Q: What does HSE06 ΔSCF on r2SCAN+rVV10 geometries give for a Cl atom (bonded to Hf of the surface) of reacted GeCl4 (split into Cl3Ge (on O) and Cl (on Hf)) on amorphous HfO2 with 6.7 OH per nm² (coverage 0.84 per nm²) (remark: not checked against measurements; one small patch, and a learned potential made the glass; other products may be lower)?
A: The Cl 2p3/2 binding energy shift relative to Cl bonded to Ge in gas-phase GeCl4 is -3.73 eV.